| Compound | Case | Theory | Remark | ⁶⁷Zn quadrupole coupling constant (C_Q) [MHz] |
|---|---|---|---|---|
| amorphous In-Zn mixed oxide with a molar In-to-Zn ratio of 1:2 | Zn atom (bonded to 4 O; 2.54 Å from the defect) at an O vacancy (charge +2; the missing O was bonded to 1 In and 3 Zn; nearest metals In at 2.3 Å, Zn at 2.4 Å, Zn at 2.5 Å, Zn at 2.7 Å and Zn at 3.3 Å) | HSE06 on r2SCAN geometries | such values missed their lab check; a learned potential made the glass | 32.3 |
| amorphous InGaZnO_x (In/Ga/Zn molar ratio 1/1/2) | Zn atom (bonded to 4 O at 1.85 to 2.06 Å), non-defective cell, melt-quench realization 2 | r2SCAN with semicore states | such values missed their lab check; a learned potential made the glass; the sign means little, as η is near 1 | -24.4 |